Computed values

## WMoRhCu in No. 47, keeping the WMoRhPt lattice
MACE-MPA-0 (machine-learned potential) results
lowest optical phonon at the zone centre (negative if imaginary): 47.02 cm⁻¹

## MgPb2Sn2S5 in No. 160
PET-OMat-S (machine-learned potential) results
lowest optical phonon at the zone centre (negative if imaginary): 32.62 cm⁻¹

## open-framework Si (Si24)
DFT (LDA) results
lowest optical phonon at the zone centre (negative if imaginary): 54.31 cm⁻¹

## GaAl3N3Sb in Cm
PET-MAD-S 1.6 (machine-learned potential) results
lowest optical phonon at the zone centre (negative if imaginary): 94.94 cm⁻¹

## In5As4Sb in I-4m2
DFT-PBEsol results
lowest optical phonon at the zone centre (negative if imaginary): 34.75 cm⁻¹

## ScPtAu in I4mm
PET-OMat-S (machine-learned potential) results
lowest optical phonon at the zone centre (negative if imaginary): 79.37 cm⁻¹

## SrGdO4 in No. 8
MACE-MPA-0 (machine-learned potential) results
lowest optical phonon at the zone centre (negative if imaginary): 93.51 cm⁻¹

## Mg3Cu2In in No. 123
DFT (LDA) results
lowest optical phonon at the zone centre (negative if imaginary): 58.23 cm⁻¹

## V3Zn6Al2Ga in No. 12, P = 6 GPa
PET-OMAD-S (machine-learned potential) results
lowest optical phonon at the zone centre (negative if imaginary): 120.7 cm⁻¹

## KTlPb2Cl6 in No. 146
DFT (LDA) results
remark: doubtful: it relaxed to a cell whose proportions differ from the given one's by over 8%
lowest optical phonon at the zone centre (negative if imaginary): 38.73 cm⁻¹

## Rb2K3AgO2Te in Pmm2
DFT-PBEsol results
lowest optical phonon at the zone centre (negative if imaginary): 51.88 cm⁻¹
mean electronic relative permittivity: 3.483
long-wavelength refractive index (mean over directions): 1.866

## L12 HfPt3, -2.25% equibiaxial strain in (001), other strain components zero
SevenNet-0 (machine-learned potential) results
lowest optical phonon at the zone centre (negative if imaginary): 55.50 cm⁻¹

## ordered Hg0.25Zn0.75S0.5Te0.5 in No. 160
DFT-PBEsol results
lowest optical phonon at the zone centre (negative if imaginary): 18.71 cm⁻¹

## KSrI3 in No. 63, P = 8 GPa
DFT (r2SCAN) results
lowest optical phonon at the zone centre (negative if imaginary): 34.80 cm⁻¹
mean electronic relative permittivity: 4.236
long-wavelength refractive index (mean over directions): 2.058

## ordered ZrSSe0.5Te0.5 in No. 156
r²SCAN+D3(BJ) results
lowest optical phonon at the zone centre (negative if imaginary): 26.18 cm⁻¹

## Ta2ZrCN2 in No. 156
PET-MAD-S 1.6 (machine-learned potential) results
lowest optical phonon at the zone centre (negative if imaginary): 91.47 cm⁻¹

## Cd2Zn3S2Se3 in Imm2, +1.5% biaxial strain in the (001) plane
DFT (r2SCAN) results
lowest optical phonon at the zone centre (negative if imaginary): 36.43 cm⁻¹
mean electronic relative permittivity: 6.133
long-wavelength refractive index (mean over directions): 2.476

## YPt3P in No. 107
DFT-PBEsol results
lowest optical phonon at the zone centre (negative if imaginary): 93.28 cm⁻¹
resistivity from phonons at 300 K (in the basal plane): 20.85 μΩ cm
resistivity from phonons at 300 K (along c): 23.66 μΩ cm
electron-phonon coupling constant λ: 0.278
electrons' mean free path at 300 K: 8.500 nm

## Na2InBiI6 in No. 146
DFT (r2SCAN) results
lowest optical phonon at the zone centre (negative if imaginary): 30.06 cm⁻¹

## Nb2VRh in No. 123, (001) plane strained biaxially by +3%
DFT (r2SCAN) results
lowest optical phonon at the zone centre (negative if imaginary): 109.1 cm⁻¹

## CaLiSb in No. 139
hybrid DFT (HSE06) results
lowest optical phonon at the zone centre (negative if imaginary): 65.64 cm⁻¹

## Hg2ZnSeTe2 in No. 44, -3.6% [100] uniaxial strain
DFT (r2SCAN) results
lowest optical phonon at the zone centre (negative if imaginary): 11.44 cm⁻¹

## Mn2Fe3 in C2/m
MEAM (force field) results
lowest optical phonon at the zone centre (negative if imaginary): 112.5 cm⁻¹

## Rh3Pd3Zn3InGa2 in No. 35
MACE-MPA-0 (machine-learned potential) results
lowest optical phonon at the zone centre (negative if imaginary): 58.00 cm⁻¹

## Hf5BN4 in No. 87, P = 1.5 GPa
PET-OMAD-S (machine-learned potential) results
lowest optical phonon at the zone centre (negative if imaginary): 129.9 cm⁻¹

## ZnNbF6 in P312
DFT (LDA) results
lowest optical phonon at the zone centre (negative if imaginary): 103.5 cm⁻¹

## Sn4S2SeTe in Cm
DFT (r2SCAN) results
lowest optical phonon at the zone centre (negative if imaginary): 41.90 cm⁻¹

## Sr2AuAs in No. 225
MACE-MPA-0 (machine-learned potential) results
lowest optical phonon at the zone centre (negative if imaginary): 65.28 cm⁻¹

## ordered ZnS0.8Te0.2 in No. 82
DFT (r2SCAN) results
lowest optical phonon at the zone centre (negative if imaginary): 83.36 cm⁻¹
mean lattice thermal conductivity at 300 K: 17.54 W/(m K)
lattice thermal conductivity across the c axis at 300 K: 17.83 W/(m K)
lattice thermal conductivity along the c axis at 300 K: 16.96 W/(m K)
mean lattice thermal conductivity at 300 K with a single isotope of each element: 18.90 W/(m K)

## KPN2 in No. 227
DFT-PBEsol results
lowest optical phonon at the zone centre (negative if imaginary): -236.7 cm⁻¹
mean electronic relative permittivity: 4.205
long-wavelength refractive index (mean over directions): 2.051
birefringence (extraordinary less ordinary index): 0.000

## NbBSe in R-3m, -0.75% uniaxial strain along [1-100]
rVV10 results
lowest optical phonon at the zone centre (negative if imaginary): 97.76 cm⁻¹

## CdGa4Sb4S in No. 160
DFT-PBEsol results
lowest optical phonon at the zone centre (negative if imaginary): 29.61 cm⁻¹